## alpha-Po, (001)-oriented surface, film thickness 9.9 Å
SOGGA results
work function: 4.26 eV